DFT results

At the B2GP-PLYP-D3(BJ)//ωB97X-D3(BJ) level, the gas-phase dissociative electron attachment e⁻ + WCl5(SMe2) → WCl4(SMe2)⁻ + Cl (remark: not checked against measurements) shows a thermochemical threshold energy at 0 K of 0.82 eV.